We ran r²SCAN on Rb$_{2}$LiVO$_{4}$ (Cmc2$_{1}$) and found that its rms displacement at 298 K (V, a) is 0.102 Å, its rms displacement at 298 K (V, b) is 0.121 Å, its rms displacement at 298 K (V, c) is 0.110 Å, its rms displacement at 298 K (O, a) is 0.143 Å, its rms displacement at 298 K (O, b) is 0.160 Å and its rms displacement at 298 K (O, c) is 0.140 Å. We ran r2SCAN+SOC on holes in MgHg2CdSe4 (I-42m) (remark: The undoped crystal's own electrons and holes change the coefficient by 10 μV/K or more up to 10¹⁸ per cm³ at 600 K and up to 10¹⁹ at 900 K, and the second set's often at heavier doping and lower temperature too. Those values, of which some even have their sign reversed, hang on the gap, and on giving electrons and holes the same relaxation time. r2SCAN usually makes a gap too narrow. HSE06 gives these bands a gap of 1.03 eV) and found that its Seebeck coefficient at 300 K (doping 1e+18 per cm³) is 514 μV/K, its Seebeck coefficient at 300 K (doping 1e+19 per cm³) is 320 μV/K, its Seebeck coefficient at 300 K (doping 1e+20 per cm³) is 149 μV/K and its Seebeck coefficient at 300 K (doping 1e+21 per cm³) is 54 μV/K. We ran r²SCAN on La(CN$_{2}$)Br (P2$_{1}$/m) and found that its rms displacement along one axis at 298 K (La) is 0.081 Å, its rms displacement along one axis at 298 K (C) is 0.086 Å, its rms displacement along one axis at 298 K (N) is 0.096 Å and its rms displacement along one axis at 298 K (Br) is 0.097 Å. We ran r2SCAN+rVV10 on uranyl metaborate (UB$_{2}$O$_{6}$) (C2/c) and found that its rms displacement along one axis at 0 K (U) is 0.029 Å, its rms displacement along one axis at 0 K (B) is 0.056 Å and its rms displacement along one axis at 0 K (O) is 0.063 Å.